compound; symmetry; functional; remark; bulk modulus [GPa]; observed
Zn2SeTe; P3m1; Stillinger-Weber (force field); -; 78; -
AlGa5N4P2; #8; PBE; -; 122; -
AlGaInN3; #8; PET-OMat-S (machine-learned potential); -; 156; -
ZrHfN2; #123; PET-MAD-S 1.6 (machine-learned potential); -; 218; -
NbY3O7; #63; MACE-MPA-0 (machine-learned potential); -; 136; -
HfZrBr4Cl4; P2; PET-OMAD-S+D3(BJ) (machine-learned potential); -; 14; -
Sn2GeSi5; #38; PBEsol; -; 73; -
SnSi5C3Ge3; #156; SevenNet-l3i5 (machine-learned potential); -; 102; -
CuAu-ordered GaAlAs2; #115; PW91; -; 66; -
Ag3CuHf2Sc2; #107; PET-OMat-S (machine-learned potential); -; 92; -
In2Ga3As5; C2; PBEsol; -; 59; -
HfZr3Pt4Ge4; P-43m; PET-OMat-S (machine-learned potential); -; 142; -
Sn2HfS5Se; #8; PET-OMAD-S+D3(BJ) (machine-learned potential); -; 42; -
Sn2GeSi9; #8; PET-OMat-S (machine-learned potential); -; 72; -
LuSi2NbO8; #119; r2SCAN; -; 221; -
Al4AsPSb2; #6; PBE; -; 60; -
Cd4MgS4Te; #119; PET-OMat-S+D3(BJ) (machine-learned potential); -; 54; -
GaAs; -; PET-OMat-S (machine-learned potential); -; 59; bulk modulus = 75.5 GPa
SnTiBa2O6; #225; rigid-ion Morse (force field); -; 159; -
Rh2Ni3Y; #191; SevenNet-l3i5 (machine-learned potential); -; 158; -
In3Ga2ScN6; #12; PBEsol; -; 196; -
MgZnGe2O6; R3; SevenNet-0 (machine-learned potential); -; 164; -
Ni2RuCo2Si10; #44; MACE-MPA-0 (machine-learned potential); -; 177; -
VNbTa2N4; #156; PET-MAD-S 1.6 (machine-learned potential); -; 274; -
Fe2Co5; C2/m; EAM (force field); -; 160; -
Pb2Cs2Br5Cl; #139; PET-MAD-S 1.6+D3(BJ) (machine-learned potential); -; 22; -
NiHfSi2; #31; MACE-MPA-0 (machine-learned potential); -; 154; -
PtZrHf2S8; #2; PET-OMat-S+D3(BJ) (machine-learned potential); -; 46; -
Pd2Ni3; Immm; MEAM (force field); -; 186; -
Pb3K2P; #166; PET-OMat-S (machine-learned potential); doubtful: it relaxed to a cell whose proportions differ from the given one's by over 8%; 26; -
Ti2N2O; #36; MACE-MPA-0 (machine-learned potential); -; 70; -
Sn3STe2; P-3m1; MACE-MPA-0 (machine-learned potential); -; 42; -